Computed values

β-Ga$_{2}$O$_{3}$, $\mathrm{Br_{O}}$ center, charge +2, spin 1/2, on the O site with 3 Ga at a mean 1.91 Å, about C1 symmetry, nucleus: Ga with 4 O at 1.80 to 1.93 Å, 1.93 Å from the atom with the most spin by PBEsol on HSE06 geometries (remark: this charge is never the stable one) -> nuclear quadrupole coupling constant (NQCC) of gallium-69 26.5 MHz, N↑ − N↓ in the atom's Voronoi cell -0.004 electrons
wurtzite GaN (space group P63mc), Mn on Ga's site next to interstitial F, charge -1, spin 2, about Cs symmetry, nucleus: Ga with 4 N at 1.89 to 1.96 Å, 3.23 Å from the atom with the most spin, mean of 2 alike by PBEsol on HSE06 geometries -> nuclear quadrupole coupling constant (NQCC) of gallium-69 -10.7 MHz, N↑ − N↓ in the atom's Voronoi cell 0.009 electrons